PBE0-D3(BJ)/SMD//B3LYP-D4 run on H2O + Zr(OH)3(OZrF3) → ZrF3(OH) + Zr(OH)4 (in water), undissociated molecules at 1 mol/L in pure water, no explicit solvent (remark: checked against only a few measurements) finished: free-energy change ΔG from reactants to products at 25 °C = 12.0 kJ/mol
LC-ωPBE-D3(BJ)/SMD//B3LYP-D4 run on HF(aq) + Zn(OH)(OSn(OH)3)(H2O)2(aq) → SnF(OH)3(aq) + Zn(OH)2(H2O)2(aq), undissociated molecules at 1 mol/L in pure water, no explicit solvent (remark: checked against only a few measurements; the continuum hydrates HF too weakly) finished: free-energy change ΔG from reactants to products at 25 °C = -27.4 kJ/mol